r2SCAN+rVV10 predicts that the band of the bend of OH bonded to Si (mixed with the antisymmetric Si-O stretch of O bonded to two Si; the 2nd highest in wavenumber of 3 such; one mode per cell) at the reacting site before the step O-H* + O-SiMe2(NMe2)* → (O)2SiMe2* + HNMe2 (earlier: SiMe2(NMe2)2 binds at O-H and loses NMe2 as HNMe2) on amorphous SiO2 with a surface OH density of 4.1 nm⁻² (1.5 nm² per periodic cell) (remark: not checked against measurements; one small patch, and a learned potential made the glass) has an infrared intensity per cell for polarization perpendicular to the surface of 140 km/mol.
PBEsol predicts that the band of the antisymmetric Ge-H stretch of GeH3 bonded to Ge (2 modes per cell) at the reacting site after the step GeH4(g) + Cl* → GeH3* + HCl(g) (at a surface Ge atom next to Si) on Si(001)-2x1 with a chemisorbed Cl layer (2.4 nm² per periodic cell) (remark: not checked against measurements; the product may have lower forms; rough, from few k-points) has a per-cell infrared absorption intensity summed over x and y in the surface plane of 160 km/mol.